Calculated properties

Compound & Space group & System & Functional & Remark & Work function φ [eV] \\
\hline
yttrium disilicide (YSi2) & - & (10-11) film, about 8 Å thick, with Sn for the outermost Si & HISS & - & 4.1 \\
Ir4Ni & I4/m & (100) surface, 8.9 Å film & HSE06 & - & 5.0 \\
Y5AuTe4 & - & (001) film, about 9 Å thick (on the ordered crystal's own axes), with In for the outermost Y & PBEsol & - & 4.1 \\
(010)-oriented TaVWSi6 surface & Fmm2 & 15.8 Å film & HSE06 & - & 4.3 \\
(100)-oriented BaIrRhSi2 surface & I-4m2 & 4.1 Å film & r2SCAN & - & 4.5 \\
(101)-oriented Ti5MoRu4 surface & P4/mmm & 12.0 Å film & optPBE-vdW & - & 3.9 \\
(100)-oriented Ir2Si surface & Pnma & 5.3 Å film & r2SCAN & - & 5.2 \\
Ti4Nb3Pt2 & - & (10-10) film, about 8 Å thick (on the ordered crystal's own axes), with Au for the outermost Pt & HSE06 & doubtful: this k-mesh is coarse for a metal & 3.9 \\
CaYPt4Sn2 & P-6m2 & (11-20) surface, 9.0 Å film & PBEsol & - & 4.0 \\
(010)-oriented Ti2VN3 surface & P21/m & 4.4 Å film & r2SCAN & - & 3.4 \\
(100)-oriented Y5SnSe4 surface & I4/m & 13.7 Å film & HISS & - & 2.7 \\
(101)-oriented Hf4FePt surface & P4/mcc & 8.3 Å film & PBEsol & - & 3.9 \\
(100)-oriented Hf2RuSi2 surface & P4/mbm & 15.6 Å film & HSE06 & - & 4.2 \\
(100)-oriented YCo2Ga2 surface & I4/mmm & 4.0 Å film & PBEsol & - & 4.1 \\
(110)-oriented TaWN2 surface & Cmc21 & 4.1 Å film & r2SCAN & - & 3.4 \\
(010)-oriented CrRh2 surface & Cmcm & 20.5 Å film & HSE12s & doubtful: the cells may be in different spin or electronic states, so their differences needn't come from the stated change & 4.8 \\
TiZnGa & - & (11-20) film, about 8 Å thick, with Al for the outermost Ga & PBEsol & - & 4.6 \\
TaNiAl2 & - & (110) film, about 8 Å thick (on the ordered crystal's own axes), with Ge for the outermost Al & TASK & doubtful & 3.8 \\
(10-10)-oriented beta-HCoO2 surface & - & 4.9 Å film & r2SCAN+rVV10 & - & 6.5 \\
MgTaPt2 & - & (110) film, about 12 Å thick & r2SCAN & - & 4.5 \\
Bi3SeS3 & P21/m & (010) surface, 9.6 Å film & HSE06 & - & 4.0 \\
RhPt3In & - & (001) film, about 8 Å thick ({110} on the underlying tetragonal axes), with Cd for the outermost In & r2SCAN & - & 5.0 \\
(110)-oriented TiV2Ir surface & Ama2 & 9.8 Å film & vdW-DF-C09 & - & 3.6 \\
ZrNi2Ga & - & (110) film, about 8 Å thick, with Ge for the outermost Ga & AM05 & - & 3.4 \\